LaAlNb2O8 [P2]; DFT (PBEsol); volume 11.9 Å³/atom
orthorhombic VRb2As2 [Ibam], Ta at the vanadium position (Ta(V)), substituted fraction x = 1/6; r2SCAN+rVV10 (remark: doubtful: it includes the strain energy of another functional's geometry); substitution energy 0.15 eV
VMo2 [P21/m], (010) surface, 10.9 Å film; HSE06 hybrid DFT; work function 4.62 eV
cubic lutetium(III) fluoride [Pm-3m], neutral Li at an interstitial site (Li(i)), lutetium-rich, 32 atoms/cell; TM (remark: doubtful: it includes the strain energy of another functional's geometry); formation energy 0.65 eV
cubic InCu4Ag [F-43m], neutral In on the Cu site (In(Cu)), calculated in a cell of 24 atoms; rMS-RPBEl; density of states within about 0.4 eV of the Fermi level 0.341 states/eV per atom
tetragonal IrTaHf2(110) surface [P4/mmm], 4.6 Å thick film; SCAN+rVV10 (remark: doubtful: it includes the strain energy of another functional's geometry); surface energy 2.05 J/m2
fluorite-type Sn2Pt [Fm-3m], Ru at the Sn position (Ru(Sn)), substituted fraction x = 1/16; r2SCAN meta-GGA; density of states within about 0.4 eV of the Fermi level 0.423 states/eV per atom
tetragonal CoYSi(100) surface [P4/nmm], 7.8 Å thick film; r2SCAN meta-GGA; mean distance to the nearest neighbour 2.406 Å; distance between the film's outermost nuclei 6.130 Å; shortest distance between two atoms 2.229 Å
Tl2RuCl2Br4 [C2/m], (001) surface, 5.8 Å film; DFT (PBEsol); density of states within about 0.2 eV of the Fermi level 0.578 states/eV per atom; spin polarisation near the Fermi level -95.91 %; largest spin moment on one atom 1.221 μB
ilmenite-type zinc tin trioxide, P at the Zn position (P(Zn)), P doping level: 25%; DFT-LDA; net spin moment of the cell 0.912 μB; largest spin moment on one atom 0.323 μB
cubic Sb4SiS8 [F-43m]; MS2; formation energy -0.33 eV/atom
TlInTiF6 [Cm], (010) surface, 12.1 Å film; DFT (PBEsol); calculated smallest direct gap 2.600 eV
orthorhombic Ni2Cu3CoMn2 [Fmmm]; PET-OMat-S (machine-learned potential); shear modulus (Hill average) 67.33 GPa; Young's modulus (Hill average) 175.8 GPa; highest zone-centre vibration of the computed cell 285.8 cm⁻¹; energy of mixing from MnCo2Ni and MnCu2Ni in the P4/mmm structure 7.068 meV/atom; Poisson's ratio (Hill average) 0.305; longitudinal speed of sound in a polycrystal 5.347 km/s
rhombohedral gallium monosulfide [R-3m], Ni at the S position (Ni(S)), substituted fraction x = 1/14; DFT-LDA (remark: doubtful: it includes the strain energy of another functional's geometry); substitution energy 3.23 eV
cubic InAu2Hf [Fm-3m], Mg at the In position (Mg(In)), substituted fraction x = 1/8; HSE06 hybrid DFT; density of states within about 0.4 eV of the Fermi level 0.226 states/eV per atom
monoclinic SnAg5Se6 [C2/m]; DFT (PBEsol); bulk modulus 64 GPa
tetragonal CuRh [I41/amd], neutral Cu on the Rh site (Cu(Rh)), calculated in a cell of 32 atoms; BEEF-vdW; density of states within about 0.4 eV of the Fermi level 1.147 states/eV per atom
monoclinic MnLiF4(010) surface [P21/c], 4.6 Å thick film; HSEsol; magnetic moment 0.67 μB/atom
Y4ZnGa3 [Imm2], (100) surface, 4.0 Å film; HSE06 hybrid DFT; calculated band gap 0.00 eV
corundum-type diindium trioxide; HSEsol; calculated widest gap near the Fermi level 2.626 eV; calculated gap between filled and empty levels 2.626 eV [measured: optical gap = 3.7 eV (corundum (α))]
tetragonal RhLaGeO(100) surface [P4/nmm], 8.2 Å thick film; DFT (PBEsol); work function 3.73 eV
tetragonal Pt4Rh4W(110) surface [I4/mmm], 11.5 Å thick film; r2SCAN meta-GGA; surface energy 2.23 J/m2
tetragonal CdCsCl2Br [P4/mmm], Se at the Cl position (Se(Cl)), substituted fraction x = 1/12; HSE06 hybrid DFT (remark: doubtful); calculated widest gap near the Fermi level 1.738 eV
monoclinic Au3Ni [C2/m], Pd at the Ni position (Pd(Ni)), substituted fraction x = 1/8; HSE12s; density of states within about 0.4 eV of the Fermi level 0.308 states/eV per atom
NaPoSe2 [I41/amd], (110) surface, 8.4 Å film; PET-MAD-S 1.6 (machine-learned potential); surface energy 0.45 J/m2
triclinic WCaSrO5 [P1]; LAK (remark: doubtful); hole mass (harmonic mean over directions) 2.952 m_e
cubic FeVTa2(110) surface [Fm-3m], 6.5 Å thick film; HISS; density of states within about 0.2 eV of the Fermi level 0.548 states/eV per atom
monoclinic HfCu2Tl2S4(010) surface [C2/m], 7.4 Å thick film; r2SCAN meta-GGA; calculated band gap 1.66 eV
orthorhombic Pt2Ca2Ge [Fdd2], neutral Pt vacancy (V(Pt)), calculated in a cell of 30 atoms; r2SCAN meta-GGA; density of states within about 0.4 eV of the Fermi level 0.376 states/eV per atom
HfPdZn2 [F-43m], neutral Zn vacancy (next to 4 Pd and 4 Zn), 32-atom cell; MGGAC; density of states within about 0.4 eV of the Fermi level 0.428 states/eV per atom
1T-PtSe2 [P-3m1], neutral O interstitial, 27-atom cell, Se-rich; rVV10; formation energy -0.15 eV
Ti2NbC [C2/m], (010) surface, 10.6 Å film; HSE06 hybrid DFT; calculated band gap 0.00 eV